r2SCAN+U run on Ra2VSi2O8 [P4bm] finished: volume = 15.2 Å³/atom
r2SCAN+rVV10 run on SrSbAs [P21/m] finished: states at Fermi level with spin-orbit coupling = 0.02 per eV per atom
r²SCAN run on V2Rh3Pt3 [Pm] finished: volume = 14.0 Å³/atom
r2SCAN+rVV10 run on Cs2DyTmSe4 [P2/m] finished: mean Bader charge (Cs) = 0.77 e, mean Bader charge (Dy) = 1.90 e, mean Bader charge (Tm) = 1.92 e, mean Bader charge (Se) = -1.34 e
r²SCAN run on ScIr2Ga7 [I4/mmm] finished: plasma frequency = 5.25 eV, rms Fermi velocity = 6.30 ×10⁵ m/s, resistivity times mean free path = 12.0 ×10⁻¹⁶ Ω m², lowest plasma frequency = 4.62 eV, highest plasma frequency = 5.55 eV, resistivity times mean free path along best axis = 11.0 ×10⁻¹⁶ Ω m²
r²SCAN run on Sc6NiIr5 [Cmmm], 193Ir Mössbauer spectroscopy finished: mean isomer shift against Ir metal = 1.33 mm/s
HSE run on vysotskite (PdS) [P42/m] finished: calculated band gap = 0.85 eV; vs expt.: band gap = 1.6 eV (approximate, n-type)
GW (G0W0@r2SCAN) run on yttrium scandate (YScO3) [Ibca] finished: calculated least direct gap = 6.26 eV, quasiparticle weight at valence top = 0.77, quasiparticle weight at conduction bottom = 0.82, calculated band gap with spin-orbit coupling = 6.23 eV, calculated least direct gap with spin-orbit coupling = 6.26 eV; vs expt.: YScO3 (phase not stated): band gap = 5.8 eV (film, co-sputtered on Ge)
r²SCAN run on La2H5 [I41/amd] finished: reflectance (450 nm) = 20 %, reflectance (550 nm) = 15 %, reflectance (633 nm) = 18 %, reflectance (650 nm) = 21 %
r²SCAN run on Ta2O3(SO3)2 [P21/c] finished: gap slope with pressure = 63.9 meV/GPa, calculated gap slope with log volume = -4.66 eV, calculated least direct gap slope with log volume = -5.19 eV, hydrostatic bulk modulus = 72.9 GPa
r²SCAN run on Hf3NbGa2 [Cmmm] finished: mean Bader basin volume (Hf) = 16.6 Å³, mean Bader basin volume (Nb) = 19.9 Å³, mean Bader basin volume (Ga) = 21.3 Å³
r²SCAN run on Sc5Co4In [P4/mmm] finished: formation energy = -0.36 eV/atom